## S substituting for Ni at the metastable form of the coincidence interface of NiAl(110) with N-terminated wurtzite AlN(000-1), solute at the most compressed of the Ni sites, 0.93 nm² of interface per solute, matching 8:11 surface unit cells, rotated 12.4°, AlN at 3.7% and -2.7% strain
r2SCAN results
remark: not checked against measurements; an idealized interface, with no sites tried inside the AlN; the clean interface may be only metastable; a lower, rearranged form isn't counted; the solute relaxes over 1 Å off that site
segregation energy from a substitutional site in bulk NiAl (negative if bound): -2.02 eV

## ZrO2 with an amorphous structure, one Ar atom
r²SCAN+rVV10 results
remark: not checked against measurements; a learned potential made the glass
solution energy at the lowest site (from the free gas, negative if bound, median over 5 cells): 1.25 eV
solution energy at the lowest site with zero-point energy (from the free gas, negative if bound, median over 5 cells): 1.28 eV

## β-Si3N4(0001) slab terminated by 6.0 NH2 and 6.0 NH per square nanometer of surface, Cl atom (no bond to the surface; accepting 5 H bonds from N) of reacted HCl (split into Cl (with no bond to the surface) and H (on N)), adsorption density 0.67 nm⁻²
HSE06 ΔSCF on r²SCAN+rVV10 geometries results
remark: its lab check passed, but had no case like this; other products may be lower
core-level Cl 2p3/2 binding energy (from the vacuum level of the adsorbate-free surface, calibrated to one measured line): 201.27 eV

## a-SiN:H with 20 at.% H (Si44N62H26 model), reaction Si-H + H2 → Si-H + H2 of one molecule with one Si-H bond, for one typical Si–H bond of length 1.48 Å, with Si bound to 1 H and 3 N and the departing H bound to 1 Si
r²SCAN+rVV10 results
remark: barely checked against measurements; the glass is a bond-switching model; other bonds change too; probably about 0.2 eV too low, to judge by coupled cluster on molecules
transition-state energy (relative to the free gas and the empty glass): 2.52 eV
activation barrier (from the molecule's lowest state beside the bond): 2.57 eV

## gaseous GaCl3(NH3), name: amminetrichlorogallium
binary-encounter-Bethe (BEB) theory on Hartree-Fock orbitals with an ωB97M-V threshold results
remark: not checked against measurements
electron-impact ionization rate coefficient (Maxwellian electrons, kT = 2 eV): 2.4e-16 m³/s
electron-impact ionization rate coefficient (Maxwellian electrons, kT = 3 eV): 2.4e-15 m³/s
electron-impact ionization rate coefficient (Maxwellian electrons, kT = 5 eV): 1.8e-14 m³/s
electron-impact ionization rate coefficient (Maxwellian electrons, kT = 10 eV): 9.9e-14 m³/s

## acetylacetone (enol) adsorbed on Si0.5Ge0.5(100)-(2×1), with one H on each dimer atom, non-dissociative adsorption, θ = 0.82 nm⁻²
HSE06-D3//r²SCAN+rVV10 results
remark: not checked against measurements; one random arrangement of the alloy; at best metastable, as a reacted form is lower in r2SCAN+rVV10
adsorption energy (negative if bound): -0.48 eV

## glassy InGaZnO4, In atom (with a share of the trapped electrons; neighbours O at 2.13, 2.13, 2.15 and 2.34 Å; nearest metal In at 2.92 Å; 5.3 Å from the defect) at interstitial H (charge -1; as a hydroxyl; nearest metals Zn at 2.4 Å, Ga at 2.6 Å, In at 2.6 Å, In at 2.9 Å and Zn at 3.2 Å)
HSE06 on r²SCAN geometries results
remark: such values missed their lab check, which had only other elements; a learned potential made the glass; it may ionize in a larger cell; metals trap two of the electrons, and in HSE06 such forms are almost never as stable as charge +1; includes a lasting rearrangement of the glass
quadrupole coupling C_Q of ¹¹⁵In: -149 MHz
field-gradient asymmetry η: 0.42

## an isolated pair of neutral F and Pt atoms, lowest electronic state found, classical scattering by the repulsive part of the potential, by centre-of-mass energy
scalar-relativistic CCSD(T) results
remark: not checked against measurements
momentum-transfer cross section (at 100 eV): 3.11 Å²
momentum-transfer cross section (at 300 eV): 1.92 Å²
momentum-transfer cross section (at 1000 eV): 1.02 Å²
momentum-transfer cross section (at 3000 eV): 0.503 Å²

## Si(100)-(2×1):Cl with one Cl per dimer atom, reaction B2H6 → B2H5* + H* (opening one of the surface's Si-Si bonds), 1.18 nm² supercell, gas pressure 10 Pa
transition-state theory on rev-vdW-DF2//r²SCAN+rVV10 results
remark: this method missed its lab check on sticking probabilities; with estimated vibrations
log10 of the rate constant of the reaction from the adsorbed state in s⁻¹ (250 °C): -11.2

## gaseous AlCpH⁻, singlet, rearranged, anion of: (cyclopentadienyl)hydridoaluminium
ωB97X-D3(BJ) results
Hirshfeld charge on the Al atom: -0.10 e

## substitutional P impurity at a lattice site 4.1 Å beneath the (111) surface of Cu
r²SCAN+rVV10 on rescaled rev-vdW-DF2 geometries results
remark: the same calculation in rev-vdW-DF2 missed its lab check on pure metals
substitution energy (P taken from gaseous PH3 minus 3/2 H2, Cu returned to solid Cu): -0.05 eV

## free-standing (01-11) film of 6 cation layers cut from hexagonal (P-3m1) La2O3, orientation referred to a 3.9 Å × 3.9 Å × 6.1 Å cell, 2×1 periodic cell, after adsorption of 1 NH3 per 55 Å² on each face
r²SCAN on r²SCAN+rVV10 geometries results
remark: not checked against measurements
surface energy (mean of both faces, relative to the crystal and free NH3 at 0 K): 0.53 J/m2
energy relative to the bulk hexagonal (P-3m1) phase and free NH3 at 0 K: 151.4 meV per cation
energy change from the bare film (per NH3 taken up, negative if favorable): -0.749 eV

## homogeneous gas reaction in which MoOCl4 and AlI3 swap ligands to yield MoOCl3I and AlClI2
ωB97M-V//ωB97X-D3(BJ) results
remark: not checked against measurements
reaction enthalpy at 298 K: -10.3 kJ/mol
Gibbs energy of reaction at 100 °C and 1 bar: -19.6 kJ/mol
Gibbs energy of reaction at 200 °C and 1 bar: -22.1 kJ/mol
Gibbs energy of reaction at 300 °C and 1 bar: -24.7 kJ/mol
Gibbs energy of reaction at 400 °C and 1 bar: -27.2 kJ/mol

## a-Al2O3/a-Si3N4 stack, N atom (bonded to 2 Si at 1.70 to 1.71 Å and 1 Al at 1.82 Å; 1.5 Å into the amorphous Si3N4 from the interface) in a stack
HSE06 results
remark: one small model of the interface
intrinsic-atomic-orbital (IAO) charge of N (ground state): -1.11 e

## CCHCHCCHC(C)O* → CCHCHCCHCC* + O* on Rh(211)
harmonic transition-state theory on rev-vdW-DF2 results
remark: this method missed its lab check on barriers
log10 of the forward rate constant in s⁻¹ (200 °C): 5.2
log10 of the forward rate constant in s⁻¹ (300 °C): 6.7
log10 of the forward rate constant in s⁻¹ (400 °C): 7.7
log10 of the backward rate constant in s⁻¹ (300 °C, per site at unit coverages): 3.3

## organosilica glass (SiCOH) with Si:CH3 = 3:1 (model composition Si30C10O55H30), reaction Si-CH3 + H2O → Si-OH + CH4 of one molecule with one Si-CH3 bond, at one 1.83 Å bond picked as typical, with the attacked Si bonded to O at 1.61, O at 1.63, O at 1.65 and C at 1.83 Å, and the leaving C to 3 H and 1 Si at angles of 110°, 111° and 112° to the bond
r²SCAN on r²SCAN+rVV10 geometries results
remark: the same calculation in r2SCAN+rVV10 missed its lab check on reaction energies; the glass is a bond-switching model
reaction energy (from the free gas and the empty glass, with the by-product removed to the gas, negative if favourable): -1.18 eV